Computed values

formula & symmetry & case & functional & remark & result \\
\hline
36H-carborundum & P3m1 & ε_[0001] = +3%, uniaxial & r2SCAN & - & energy relative to the unstrained cell 15.72 meV/atom; uniaxial stress, positive in tension 15.92 GPa \\
SrMg2Hg6 & Immm & +1.2% biaxial strain in the (001) plane & PET-OMAD-S (machine-learned potential) & doubtful: it relaxed to a cell whose proportions differ from the given one's by over 8% & energy relative to the unstrained cell 1.041 meV/atom; mean in-plane stress, positive in tension 0.554 GPa \\
InBPSb & P3m1 & -1.2% uniaxial strain along [1-100] & r2SCAN & - & energy relative to the unstrained cell 1.394 meV/atom; uniaxial stress, positive in tension -1.640 GPa \\
As4 Ni2 Pd2 Ti1 Zr2 & Pm & +3% isotropic strain within the (001) plane & r2SCAN & - & energy relative to the unstrained cell 19.50 meV/atom; mean in-plane stress, positive in tension 6.029 GPa \\
Cd1 Hg4 S2 Se4 Zn1 & Cm & +3% isotropic strain within the (100) plane & Stillinger-Weber (force field) & - & energy relative to the unstrained cell 13.74 meV/atom; mean in-plane stress, positive in tension 2.766 GPa \\
Cu2CdGeTe4 & I-42m & +3% shear strain between [110] and [001] & PET-MAD-S 1.6+D3(BJ) (machine-learned potential) & - & energy relative to the unstrained cell 2.294 meV/atom; shear stress 0.875 GPa \\
Pb6CdSnSe8 (lead cadmium tin selenide) & P2/m & under uniaxial strain of -1.5% in the [100] direction, other dimensions fixed & PET-OMAD-S (machine-learned potential) & - & energy relative to the unstrained cell 1.533 meV/atom; uniaxial stress, positive in tension -1.211 GPa \\
Ca3 O1 Si1 & Imma & ε_[010] = +1%, uniaxial & SOGGA & - & energy relative to the unstrained cell 0.669 meV/atom; uniaxial stress, positive in tension 1.175 GPa \\
wolfram & Pm-3n & ε_[111] = +1%, uniaxial & SevenNet-l3i5 (machine-learned potential) & - & energy relative to the unstrained cell 0.954 meV/atom; uniaxial stress, positive in tension 1.862 GPa \\
BaBi2Al2O7 (barium bismuth aluminum oxide) & R32 & ε_[0001] = -3%, uniaxial & PBEsol & - & energy relative to the unstrained cell 3.925 meV/atom; uniaxial stress, positive in tension -2.176 GPa \\
RbCdInI4Br2 & C2 & -0.75% biaxial strain in the (001) plane & PET-MAD-S 1.6 (machine-learned potential) & - & energy relative to the unstrained cell 0.410 meV/atom; mean in-plane stress, positive in tension -0.206 GPa \\
In2GaAlSb2As2 & Cm & -0.8% uniaxial strain along [001] & r2SCAN & - & energy relative to the unstrained cell 0.472 meV/atom; uniaxial stress, positive in tension -0.635 GPa \\